Calculated properties

DFT-r2SCAN predicts that the (110) surface of cerium disilicide in I4₁/amd (7.1 Å thick film) (remark: doubtful: the average over energy may be far from the value at the Fermi level itself, and can even change the other way) has a D(E) averaged from about 0.2 eV below to about 0.2 eV above E_F of 1.678 states/eV per atom.
HSE12s+SOC gives Al substituting for Ga in Ti5IrGa2 in I4/mmm (25% Al) (remark: doubtful: the cells may differ in a second way, such as a distortion that only some of them made, so their differences needn't come from the stated change) a D(E) averaged from about 0.4 eV below to about 0.4 eV above E_F of 0.497 states/eV per atom.
DFT-PBEsol gives Ga₄PBiSb₂ in P-42m an atomic volume of 26.9 A^3/atom.
DFT-r2SCAN predicts that the (100) surface of Ti3Au4 in I4/mmm (8.4 Å film) has a mean NN distance of 2.709 angstrom, a film thickness measured between the outermost atomic centers of 6.790 angstrom and a minimum nearest-neighbour distance of 2.674 angstrom.